{"formula": "bare Ru(0001)", "case": "band of the Al-O stretch of O bonded to Al, C and Ru (one mode per cell) at the reacting site after the step AlMe2(OiPr) → AlMe(OiPr)* + Me*, 1.0 nm² cell", "xc": "DFT (PBEsol)", "remark": "such values missed their lab check in r2SCAN+rVV10; the product may have lower forms", "ω_harm [cm^-1]": 492}
{"formula": "(101)-oriented alpha-cristobalite SiO₂ with 4.9 Q3 Si-OH surface sites per nm²", "case": "band of the C-C stretch of CH3 bonded to C (mixed with the rock of CH3 bonded to C; the higher in wavenumber of 2 such; one mode per cell) at the reacting site before the step O-Hf(NEtMe)(OH)2* + H2O → O-Hf(OH)3* + HNEtMe (earlier: Hf(NEtMe)4 binds at O-H and loses NEtMe as HNEtMe, then H2O replaces the grafted group's NEtMe with OH, releasing HNEtMe (twice)), lateral cell size 1.6 nm²", "xc": "DFT (PBEsol)", "remark": "such values missed their lab check in r2SCAN+rVV10", "ω_harm [cm^-1]": 1046}